Calculated properties

Task: estimate the HSE06 result for MgCr5Se8 (F-43m) (remark: doubtful: it includes the strain energy of another functional's geometry).
Answer: formation energy -0.91 eV per atom

Task: estimate the rSCAN result for the niobium tantalum oxide Nb3TaO8 (Pmmm) (remark: doubtful: it includes the strain energy of another functional's geometry).
Answer: formation energy -2.83 eV per atom

Task: estimate the PBEsol result for Ru3Co intermetallic (Imm2).
Answer: formation energy 0.09 eV per atom

Task: estimate the SevenNet-l3i5 (machine-learned potential) result for the lanthanum arsenide LaAs2 (Cmmm) (remark: doubtful: it relaxed to a cell whose proportions differ from the given one's by over 8%).
Answer: formation energy -1.00 eV per atom

Task: estimate the PBEsol result for In3PAs2 (I-4m2).
Answer: formation energy -0.19 eV per atom

Q: What does WC give for BaCdIn (C2/m) (remark: doubtful: it includes the strain energy of another functional's geometry)?
A: The formation energy is -0.46 eV per atom.

Task: estimate the r2SCAN result for Cr2HgN (Pmmn) (remark: doubtful: it includes the strain energy of another functional's geometry).
Answer: formation energy -0.06 eV per atom

Task: estimate the LDA result for the magnesium yttrium gallium oxide MgY2GaO (P4/mmm).
Answer: formation energy -1.49 eV per atom